CO on Se's site in free-standing monolayer 2H-WSe2 | rev-vdW-DF2 | equilibrium charge state at midgap 0.00 e
clean Si(001)-2x1 with its in-plane lattice constant changed by +3.0%, neutral Ge atom on Si's site, lateral cell area of 2.51 nm² | RPBE//r2SCAN+rVV10 (remark: r2SCAN+rVV10 missed its lab check) | segregation energy from the ninth to the sixth atomic layer, negative if favourable 0.00 eV
gaseous Si(NMe2)4, name: tetrakis(dimethylamino)silane | ωB97M-V without VV10//ωB97X-D3(BJ) | permanent electric dipole moment 0.00 D
α-quartz SiO2 (P3221), B on Si's site next to a vacancy of O, net spin 0 μB at charge +1 and 1 μB at charge 0, in a metastable form at charge 0 | r2SCAN | ΔQ (+1/0) 9.78 amu^½ Å | maximum displacement of any atom between the q = +1 and q = 0 geometries 0.98 Å
gaseous N,N-dimethylpropylamine (NMe2Pr), C atom (bonded to 2 H, N and C), single molecule in vacuum | r2SCAN ΔSCF on r2SCAN+rVV10 geometries | C 1s BE (vs. E_vac, one-point calibration to experiment) 291.04 eV | C 1s core-level shift with respect to C bound to 4 H atoms in gaseous CH₄ 0.20 eV | initial-state contribution to the carbon 1s chemical shift from carbon with 4 bonded hydrogen neighbours in CH₄ vapour 1.07 eV | core-hole screening part of the C 1s CLS relative to C coordinated to 4 H in an isolated CH₄ molecule -0.87 eV
five-coordinate site of α-AlF₃(011̄2), ligand transfer F* + HCOOH → HCOO* + HF, which hands HCOO to a top Al atom (originally bonded to 5 F), A = 1.92 nm² per surface cell | rev-vdW-DF2//r2SCAN+rVV10 (remark: not checked against measurements) | pre-reaction adsorption energy, negative for a bound state -1.89 eV | reaction energy at infinite separation of both reactants and products -0.97 eV | energy of the adsorbed product state with respect to the separated reactants -1.80 eV | product desorption energy 0.82 eV
β-silicon nitride (P6₃/m, hexagonal), Ge atom occupying a N lattice site, N site in a shell of 3 Si, mean radius 1.74 Å, charge states 0 and -1 with net moments of 1 μB and 0 μB respectively, the 0 state being metastable | DD-r2SCAN (remark: one charge is never the lowest (negative U); it has rearranged away from the named sites; one vibration describes it poorly; such values missed their lab check) | HR factor, q = 0, starting at the q = -1 geometry 63 | effective phonon energy ħΩ in charge state 0, along the 0/-1 configuration coordinate 15 meV | HR factor, q = -1, starting at the q = 0 geometry 66 | effective phonon energy ħΩ in charge state -1, along the 0/-1 configuration coordinate 18 meV | photoluminescence linewidth at 0 K for recombination of a conduction-band electron with the defect in charge state 0 0.47 eV | PL band width W(0 K) for hole capture by the -1 state 0.43 eV
thermal ALD of Al3Sc on Al/Sc-terminated Al3Sc(111) from ScBr3, then AlH(CH3)2, doses: 10 Pa for 2 s then 100 Pa for 10 s, with 5 s purges | a mean-field microkinetic model on rev-vdW-DF2 (worse than guessing on published processes) (remark: this model missed its lab check; saturation is unsure, as dense layers rebuild the surface; no growth of Al3Sc, with solid Al4C3 favoured; that may be false, as this functional puts deposition too far uphill; the co-reactant alone keeps depositing its own metal; not yet steady; growth may be false, as a reactant would probably just condense) | net Al deposition per ALD cycle at 100 °C 0.76 atoms/nm² | net Sc deposition per ALD cycle at 100 °C 0.00 atoms/nm²
dissociation of an isolated SFCl molecule into SCl and F⁻ upon capture of a free electron | r2SCAN-D4//ωB97X-D3(BJ) (remark: not checked against measurements) | 0 K thermochemical threshold energy 0.21 eV
FSG dielectric (SiOF) with [F] = 7 at.% (Si₃₆F₈O₆₈), reaction Si-F + H2 → Si-H + HF of one molecule with one Si-F bond, at one 1.58 Å bond picked as typical, with the attacked Si bonded to F at 1.58, O at 1.61, O at 1.61 and O at 1.61 Å, and the leaving F to 1 Si, in the product | r2SCAN+rVV10 (remark: the glass is a bond-switching model) | Si(attacked)–H(attacking, from the molecule) distance 1.46 Å
monoclinic HfO2 (P21/c), N on O's site next to N on O's site, charge +3, spin 1/2, on the O site with 3 Hf at a mean 2.08 Å and the O site with 3 Hf at a mean 2.08 Å, about C1 symmetry, nucleus: Hf with 5 O at 2.00 to 2.11 Å and 2 N at 2.28 to 2.33 Å, 2.28 Å from the atom with the most spin | r2SCAN on HSE06 geometries (remark: the isotropic part lacks core polarization) | isotropic hyperfine coupling constant of ¹⁷⁷Hf -25.0 MHz | b(¹⁷⁷Hf) in A∥ = a + 2b 9.95 MHz
beta-gallium(III) oxide, Os atom occupying a Ga lattice site, minimum-energy configuration at every charge state | HSE06 (remark: not checked against measurements) | (2+/+) CTL above the VBM 1.88 eV | ∂(ε(+2/+1) − E_VBM)/∂P -3 meV/GPa | pressure dependence of the (+2/+1) level depth below E_C, d(E_C − E_T)/dP 50 meV/GPa
*SiClN(C(CH₃)(NCH₃))(CH₃) dissociation to *Me-amd + *SiCl on the Si termination of IrSi(011) (unit cell with b < a < c), Me-amd: N,N'-dimethylacetamidinate | rev-vdW-DF2 (remark: this method missed its lab check) | activation energy from the adsorbed reactant 0.96 eV
h-BN-like AlN with 50% Ga substitution on the cation sublattice, layers constrained to be planar, zero external stress, random alloy modelled by one Al₂₄Ga₂₄N₄₈ SQS | r2SCAN+rVV10 | CN_eff(Al) 4.2 | mean interatomic distance from Al to its bonded neighbors 1.935 Å | CN_eff(Ga) 4.0 | mean interatomic distance from Ga to its bonded neighbors 1.965 Å | CN_eff(N) 4.1 | mean interatomic distance from N to its bonded neighbors 1.950 Å
reaction Rh(cod)(Cp)* + O* → Rh(cyclo[CCH2CH2CHCHCH2CH2CH])(Cp)* + OH* on Rh(211), cod: 1,5-cyclooctadiene | harmonic transition-state theory on r2SCAN+rVV10//rev-vdW-DF2 (remark: the same calculation in rev-vdW-DF2 missed its lab check on barriers; the slab's lower magnetic state isn't used) | common logarithm of the rate constant of the forward reaction in s⁻¹ per site, at 200 °C and unit coverages 7.2 | common logarithm of the rate constant of the forward reaction in s⁻¹ per site, at 300 °C and unit coverages 8.1 | common logarithm of the rate constant of the forward reaction in s⁻¹ per site, at 400 °C and unit coverages 8.8 | log10(k_rev/s⁻¹) at 300 °C, per site at unit coverages -8.3
hydrogen transfer from adsorbed SiHOC(CH₃)(CHC(CH₃)(O)) to the Ru/Si-terminated (110) surface of CsCl-structured RuSi (forming SiOC(CH₃)(CHC(CH₃)(O))* + H*) | RPBE//rev-vdW-DF2 (remark: not checked against measurements) | reaction energy with each species adsorbed separately -0.19 eV